Calculated properties

According to HSE06, V_O with added S near the a-HfO2/a-InGa3Zn2O8 interface (0.2 Å into the a-HfO2 from interface 1) (remark: one site in one model; this method missed its lab check) has an isotropic 33S hyperfine parameter at the most spin-polarized atom in charge state +1 of 22.8 MHz.
At the HSE06 level, a Si dangling bond (backed by three N) with added S near the interface of SiO2 on Si3N4 (2.0 Å into the a-Si3N4 from interface 1) (remark: one site in one model; this method missed its lab check) shows an isotropic 33S hyperfine parameter at the most spin-polarized atom in charge state 0 of 23.5 MHz.
At the HSE06 level, a Si dangling bond (backed by three Si, a model of the Pb1 centre) with added SH near the interface of interface between Si4O5N2 and Si(001) (at a depth of 1.1 Å in the Si from interface 2) (remark: one site in one model; this method missed its lab check) shows an isotropic 33S hyperfine parameter at the most spin-polarized atom in charge state +1 of 16.0 MHz.
At the HSE06 level, V_O with added S near the a-Al2O3/a-InGaZnO4 interface (1.2 Å into the a-Al2O3 from interface 1) (remark: one site in one model; this method missed its lab check) shows an isotropic 33S hyperfine parameter at the most spin-polarized atom in charge state +1 of 29.1 MHz.